Computed values

Ti4AuAsN2 (P-6m2), arsenic-site germanium, 1-in-4 replacement by rMS-RPBEl (remark: doubtful: it includes the strain energy of another functional's geometry) -> ΔE_sub 0.5 eV
MgNiSi (P4/nmm), nickel-site copper, 1-in-8 replacement by SevenNet-0 (machine-learned potential) -> ΔE_sub 0.8 eV
CoAlSi (F-43m), cobalt-site iridium, 1-in-8 replacement by LDA -> ΔE_sub -0.3 eV
TaWMo2Se8 (Imm2), molybdenum-site indium, 1-in-4 replacement by r2SCAN+D3(BJ)+SOC (remark: doubtful: it includes the strain energy of another functional's geometry) -> ΔE_sub 4.2 eV
ordered Hf0.5Ti0.5Al (P4/mmm), hafnium-site sodium, 1-in-8 replacement by HSE06 -> ΔE_sub 2.3 eV
Pb3SnSe2Te2 (R3m), tellurium-site antimony (next to 6 Pb), 1-in-8 replacement by HSE06 (remark: doubtful: it includes the strain energy of another functional's geometry) -> ΔE_sub 1.5 eV
Ti2Ni (Fd-3m), Mo substituting for Ti (6-fold site), 1 in 16 by rVV10 (remark: doubtful: it includes the strain energy of another functional's geometry) -> ΔE_sub 0.6 eV
Mn5Si3-type Zr5Si3 (P6_3/mcm), silicon-site platinum, 1-in-12 replacement by HSE06 -> ΔE_sub 0.6 eV